optB88-vdW//rev-vdW-DF2 gives CH3CH2C on the (10-15) surface of ruthenium (remark: the same calculation in rev-vdW-DF2 missed its lab check) a formation energy referenced to gas-phase CH4 and H2 of 1.53 eV.

r2SCAN+rVV10 predicts that an unsupported (101) nanosheet comprising 6 cationic layers of orthorhombic Pca21-Hf0.5Zr0.5O2 (spontaneous polarization along c, Hf and Zr on alternating atomic planes, 1 × 2 lateral cell, positive face gains and negative face loses 1 O²⁻ per 74 Å²) (remark: not checked against measurements) has a mean bond length of oxygen with 2 cation neighbours on the positively polarised face of 1.99 Å, an avg. Bader charge of O (CN = 2, +P surface) of -1.25 e, a mean bond length of oxygen with 3 cation neighbours on the positively polarised face of 2.12 Å and an avg. Bader charge of O (CN = 3, +P surface) of -1.32 e.

RPBE//rev-vdW-DF2 predicts that *SiClN(CH3)2 → *SiN(CH3)2 + *Cl on Mo3Si(110) (Si-terminated) (remark: not checked against measurements) has a reaction energy at infinite separation of the adsorbed species of 0.38 eV.

RPBE on rescaled r2SCAN geometries gives an isolated [111] wire in vacuum, 0.42 nm in diameter, of cubic NiAl (Pm-3m, no. 221) (6 atoms per unit cell, composition Al3Ni3, T = 300 K, transport along the wire axis) (remark: not checked against measurements) a G_ball (ΔE_F = -0.2 eV) of 2.05 G₀, a G_ball (ΔE_F = -0.1 eV) of 2.74 G₀, a G_ball (ΔE_F = +0.1 eV) of 3.81 G₀ and a G_ball (ΔE_F = +0.2 eV) of 3.96 G₀.

PBEsol gives 6-atom Au cluster on clean Ge(100), p(2×2) asymmetric-dimer reconstruction (lowest-energy isomer identified, without surface reaction) (remark: the same calculation in r2SCAN+rVV10 missed its lab check; rests on an intact structure that is metastable against reacting with the surface) an excess energy per atom relative to the bulk metal of 0.31 eV, a cohesive energy per atom of the adsorbed cluster, including its bonding to the surface, vs. free atoms (positive = bound) of 3.42 eV, a splitting energy into 4-atom + 2-atom adsorbed clusters of 1.07 eV and a splitting energy into 3-atom + 3-atom adsorbed clusters of 1.12 eV.

r2SCAN gives an O atom (bonded to 2 Ga and 1 Zn; 2.91 Å from the defect) at an O vacancy holding one H (charge +1; as H on metal; the missing O was bonded to 1 In, 1 Ga and 2 Zn; nearest metals Ga at 1.8 Å, Zn at 1.9 Å, In at 2.4 Å, Zn at 2.6 Å and Ga at 3.6 Å) in amorphous indium gallium zinc oxide with an atomic ratio of In:Ga:Zn = 1:3:2 (remark: not checked against measurements; a learned potential made the glass; without the cell's charged background, about 0.2 eV higher per unit of positive charge; with the core hole its sign may differ) an O 1s binding energy shift without final-state effects, relative to the O average in the defect-free film of 0.31 eV and an initial-state ΔBE(O 1s) vs. the same atom without the defect of -0.11 eV.

RPBE-D3//r2SCAN+rVV10 predicts that tBuNH2 adsorbed on hydroxylated α-Al2O3(0001), with 15.3 bridging OH per nm² (molecularly adsorbed at 0.73 per nm²) (remark: not checked against measurements) has an E_ad (negative values indicate attraction to the surface) of -0.66 eV.

harmonic transition-state theory on RPBE//rev-vdW-DF2 gives the reaction HCHO* → HCO* + H* on Sc/Si-terminated ScSi(010) (axes c < a < b) a 200 °C forward rate constant, log10(k/s⁻¹) of 3.7, a 300 °C forward rate constant, log10(k/s⁻¹) of 5.4, a 400 °C forward rate constant, log10(k/s⁻¹) of 6.6 and a log10 of the reactive sticking coefficient at 300 °C of 0.0.